## double perovskite Cs$_2$NaCeCl$_6$
r²SCAN+U results
energy above the convex hull: 0.0 meV atom⁻¹
ρ: 3.23 g/cm^3

## Ti$_2$Ni$_2$Sn [#136]
r2SCAN meta-GGA results
percentage change in lattice constant a for a volume change of 1%: 0.32
per cent change in c-axis length for a unit-cell volume change of 1 per cent: 0.36